Task: estimate the DFT (r2SCAN) result for ScSnY (P4/nmm).
Answer: ρ(300 K) 58 μΩ cm

Q: What does DFT (r2SCAN) give for Ta2NbGe6 (C222)?
A: The ρ(300 K) is 50 μΩ cm.

Q: What does DFT-PBEsol give for CdMgSc$_{2}$ (Fm$\bar{3}$m) (cell parameters taken from MgSc$_{2}$In)?
A: The ρ(300 K) is 41 μΩ cm.

Q: What does DFT-PBEsol give for Hf2AlC (R-3m)?
A: The ρ(300 K) is 16 μΩ cm.